DFT results

## InP (F-43m) with a substitutional carbon concentration of 1.2×10²¹ cm⁻³ (6.25% of the phosphorus sublattice), ordered neutral dopants, r2SCAN+rVV10 lattice parameters of the pristine host, spin-orbit coupling neglected
r2SCAN meta-GGA results
remark: not checked against measurements
valence band maximum relative to the Fermi level in the undoped crystal with the same hole density and a uniform neutralising background: 0.271 eV